{"formula": "tetragonal ThNI", "sg": "P4/nmm, No. 129", "case": "(001) surface", "xc": "r2SCAN+D4", "ionization potential [eV]": 6.19}
{"formula": "tetragonal Be3Pt3Ni2", "sg": "P4/mmm, No. 123", "xc": "DFT-PBE", "net moment [μB per atom]": 0.00}
{"formula": "trigonal Sn2KH", "sg": "P3m1, No. 156", "case": "(11-20) surface", "xc": "r2SCAN+rVV10", "ionization potential [eV]": 4.01}
{"formula": "TaWSi4", "sg": "P6222", "xc": "DFT (r2SCAN)", "density [g/cm³]": 9.53, "energy above competing phases [meV/atom]": 40, "cohesive energy [eV/atom]": 6.11, "states at Fermi level [per eV per atom]": 0.20}